Zn-doped Σ3 (112)[1-10] symmetric tilt grain boundary of fcc Cu, substituting for Cu, 1.6 solute atoms per nm²; r2SCAN; shortest Zn–Cu interatomic distance: 2.52 Å; Q_Bader of solute Zn: 0.26 e; solute-induced expansion normal to the boundary (relative to the clean boundary): 0.03 Å